{"formula": "methylated amorphous SiO2 (a model of SiOCH), with 2.8 Si-CH3 and 1.4 OH per nm²", "case": "reaction O-H* + HfCl4 → O-HfCl3* + HCl at a full inhibitor layer of butylphosphonic acid (bound by BuPO3H2 + OH* → PC4H10O3* + H2O; 0.7 per nm²), 1.45 nm² cell", "xc": "ωB97M-V//r2SCAN+rVV10", "remark": "not checked against measurements; one patch of a glass that a learned potential made; the slab may have a lower form", "transition-state level, with the zero of energy at the separated reactants [eV]": 0.27, "activation barrier from the adsorbed state [eV]": 2.04, "change in transition-state energy due to the inhibitor (inhibited − uninhibited, most favorable site on each) [eV]": 0.49, "E(adsorbed products) − E(separated reactants) [eV]": -0.13, "reaction energy including product desorption, relative to the separated reactants [eV]": 0.22}
{"formula": "amorphous InGaZnO4 of low density (5.53 g/cm³)", "case": "O atom (bonded to 2 In and 1 Zn; 3.39 Å from the defect) at an O vacancy holding one H (charge +1; as H on metal; the missing O was bonded to 1 Ga and 3 Zn; nearest metals Ga at 1.9 Å, Zn at 2.1 Å, Zn at 2.7 Å, Zn at 3.3 Å and Zn at 3.4 Å)", "xc": "HSE06 on r2SCAN geometries", "remark": "such values missed their lab check; a learned potential made the glass", "¹⁷O C_Q [MHz]": 4.72}